Calculated properties

Crystal & Symmetry & System & Theory & Result \\
\hline
hexagonal La2O3 & P-3m1 & temperature: 300 & DFT-r2SCAN & max. principal κ$_L$ (300 K, BTE, r2SCAN) 4.10 W m⁻¹ K⁻¹; mean κ$_{lat}$ at 300 K with no phonon–isotope scattering (r2SCAN phonon BTE) 4.06 W m⁻¹ K⁻¹; four-phonon scattering rate of heat-carrying phonons normalized to their total rate at 300 K (Boltzmann equation, r2SCAN functional) 16.0 %; Λ at κ$_{cum}$/κ$_L$ = 0.5 (r2SCAN phonon BTE, 300 K) 11.7 nm; lattice thermal conductivity along the a axis at 300 K from the Boltzmann transport equation with r2SCAN 4.10 W m⁻¹ K⁻¹; r2SCAN lattice thermal conductivity κ$_L$ in the b direction at 300 K from the phonon Boltzmann equation 4.10 W m⁻¹ K⁻¹ \\
hafnium molybdenum sulfide (HfMo$_6$S$_8$) & P1 & - & DFT-HSE06 & computed minimum direct energy gap 1.37 eV; computed E$_g$^SOC 1.16 eV \\